Simulation summary

RPBE//rev-vdW-DF2 predicts that Al(CH3)2Cl* → Al(CH3)Cl* + CH3* on the Al/Sc-terminated Al3Sc(111) surface with 16.4 preadsorbed Al atoms/nm² (lateral cell area: 1.16 nm²) (remark: the saddle has no imaginary mode on a rigid slab; the surface itself rearranges) has an Ea,app (from the gas-phase reactant) of -0.35 eV. harmonic transition-state theory on rev-vdW-DF2 predicts that the reaction CH3OH* → CH3O* + H* on Ir(111) precovered with 7.8 CO per nm² (1.03 nm² cell) (remark: this method missed its lab check on clean surfaces' barriers; the layer rearranges into a higher form than its reference, and a lower one may exist) has a log10 k_fwd (s⁻¹) at 200 °C of 6.5, a log10 k_fwd (s⁻¹) at 300 °C of 7.5, a log10 k_fwd (s⁻¹) at 400 °C of 8.3, a log10 of the reverse reaction rate per site in s⁻¹ at unit coverages and 300 °C of 8.6 and a log10 of the reactive sticking probability at 300 °C, assuming no blocking by the layer of -6.2. r²SCAN+rVV10 predicts that NF3 adsorbed on Si0.5Ge0.5(100), with OH on each dimer's Si and H on its Ge, on alternate sides of the row (coverage 0.82 per nm², intact) (remark: one random arrangement of the alloy; at best metastable, as a reacted form is lower in r2SCAN+rVV10) has a sum of the net atomic Bader charges over the adsorbate of -0.03 e and a VL shift upon adsorption of 0.01 eV. optB88-vdW//rev-vdW-DF2 predicts that the cleavage of adsorbed CH3CH(CH3)OH to adsorbed CH3CH(CH3)O plus adsorbed H on Mo(110) precovered to 1.1 PhMe per nm² (lateral cell area: 1.75 nm²) (remark: the same calculation in rev-vdW-DF2 missed its lab check on clean surfaces' barriers; any barrier to entering the layer is left out) has an Ea,app (from the gas-phase reactant) of -0.71 eV.